Simulation summary

At the GGA-PBEsol level, orthorhombic Pd₄NiCuSn₂ [Pmmm] shows a N(E) within ~0.2 eV of EF of 0.389 states/eV per atom.
According to HSE06+D3(BJ), monoclinic C₆H₁₅N₃O₇ [P2₁] (at 3 GPa) has a min. optical phonon freq. at Γ (imag. as negative) of 37.09 1/cm.
According to GW (G0W0@r²SCAN), rhombohedral In₆AlSb₇ [R3m] has a calculated lowest direct bandgap of 0.502 eV.
At the GGA-PBE level, monoclinic Mn₁₆AlGe₁₂ [Cm] shows a lattice parameter along the a axis of 8.776 Å, a b-axis lattice constant of 12.29 Å, a lattice parameter c of 8.384 Å and a conventional unit cell angle β of 118.0 degrees.
At the r²SCAN+rVV10 level, trigonal AgSnGaF₆ [P3] (-1.5% biaxial strain in the (0001) plane) shows a strain energy per atom of 2.823 meV per atom and an average in-plane stress (tensile positive) of -1.883 GPa.
At the r²SCAN level, orthorhombic Cd₇Cu [Cmmm] (remark: without LO-TO splitting) shows a maximum zone-center phonon frequency (no LO-TO splitting) of 154 1/cm.
According to HSE06, tetragonal Fe₂PtAl₃ [P4/mmm] (+1% uniaxial strain along [100]) has a net magnetic moment μ of 0.01 μ_B/atom.
According to GGA-PBEsol, monoclinic ThSnTe₃ [P2₁/m] has an electron band mass of 0.78 mₑ.
According to GGA-PBEsol, orthorhombic Ni₃Co₂ [Cmmm] (remark: without LO-TO splitting) has a maximum zone-center phonon frequency (no LO-TO splitting) of 341 1/cm.
At the HSE06 level, MgSnAs2 [Cm] (remark: doubtful: it includes the strain energy of another functional's geometry) shows a ΔEf of -0.34 eV atom⁻¹.
According to GGA-PBEsol, tetragonal SeO₂Br₂ [P4/mmm] has a ΔEf of -0.10 eV atom⁻¹.
According to HSE06, tetragonal Cs₂GeCl₅Br [I4mm] (+3% uniaxial strain along [001]) has a calculated electronic band gap of 3.34 eV.
At the HSE06+D3 level, hcp argon [P6₃/mmc] shows a mean atomic volume of 42.5 Å3/atom.
According to GGA-PBEsol, tetragonal RhCd₃Cu₄ [I4/mmm] (on the lattice of RhAu3Cu4) has a N(E) within ~0.2 eV of EF of 0.399 states/eV per atom.
At the r²SCAN level, MgPd4Au4 [I4/mmm] shows a lattice parameter along the a axis of 8.440 Å, a lattice parameter c of 4.082 Å, a volumetric mass density of 14.14 g/cm3 and a mean NN distance of 2.811 Å.
According to MACE-MPA-0 (machine-learned potential), Lu2Ge2O7 [P43212] has a ΔEf of -2.82 eV atom⁻¹.
According to HSE06, orthorhombic Nb₅VCoCu [Pmm2] has a N(E) within ~0.2 eV of EF of 0.638 states/eV per atom.
According to rev-vdW-DF2, trigonal ordered MoS₀.₅Se₁.₅ [P3m1] has a GH of 36.80 GPa, an E_VRH of 89.21 GPa, an elastic stiffness c11 of 187.8 GPa, an elastic stiffness c12 of 44.77 GPa and an elastic stiffness c13 of 11.94 GPa.
At the r²SCAN level, LuScTa2O8 [P2] shows a lattice parameter along the a axis of 4.919 Å, a b-axis lattice constant of 5.714 Å, a lattice parameter c of 5.180 Å, a volumetric mass density of 8.103 g/cm3, a mean NN distance of 1.966 Å and a conventional unit cell angle β of 92.49 degrees.
At the HSE06 level, tetragonal indium monobismuthide [P4/nmm] (-3.6% biaxial strain in the (100) plane, other dimensions held) (remark: doubtful) shows a N(E) within ~0.2 eV of EF of 0.115 states/eV per atom.
At the r²SCAN level, rhombohedral TlInB₂O₆ [R3̄] (-2% biaxial strain in the (11-20) plane) shows a mean atomic volume of 10.8 Å3/atom.
At the r²SCAN+SOC level, Cs2NaFeF6 [Fm-3m] shows a net magnetic moment μ of 0.50 μ_B/atom.
According to r²SCAN, trigonal Ti₃W₃Al₂C₄ [P3m1] (+0.8% uniaxial strain along [0001]) has an average strain perpendicular to the loading direction of -0.195 %.
According to HSE06, orthorhombic Au₃PSe₄ [Pmn2₁] has a ΔEf of -0.01 eV atom⁻¹.
At the r²SCAN level, monoclinic Zr₄Ti₄CuAg₃ [Cm] (+3% biaxial strain in the (010) plane) shows a N(E) within ~0.4 eV of EF of 0.813 states/eV per atom, a strain energy per atom of 14.03 meV per atom and an average in-plane stress (tensile positive) of 3.838 GPa.
According to MACE-MPA-0 (machine-learned potential), tetragonal Pd₈CuAg [P4/m] (remark: without LO-TO splitting) has a maximum zone-center phonon frequency (no LO-TO splitting) of 191 1/cm.
According to B1WC, SrSn3Ti4O12 [Amm2] (at 16 GPa) has a calculated electronic band gap of 1.81 eV.
At the GGA-PBEsol level, rhombohedral Tl₃AsTe₃ [R3m] shows a mean atomic volume of 32.0 Å3/atom.
According to PET-OMat-S (machine-learned potential), rhombohedral AlGa₄NP₄ [R3m] (-4.5% biaxial strain in the (0001) plane) has a mean atomic volume of 17.4 Å3/atom.
At the LDA level, tetragonal Au₂CoSn [P4/mmm] shows a net magnetic moment μ of 0.34 μ_B/atom.
At the r²SCAN level, tetragonal UPSe [P4/nmm] shows a calculated electronic band gap of 0.00 eV.
According to PET-OMat-S (machine-learned potential), Cd2HgS2Te [I-4m2] has an elastic stiffness c44 of 18.83 GPa, a VRH Poisson's ratio of 0.352, an aggregate compressional wave velocity VP of 3.348 km/s, a transverse elastic wave velocity in the polycrystal of 1.599 km/s and a Debye characteristic temperature from elastic data of 173.1 K.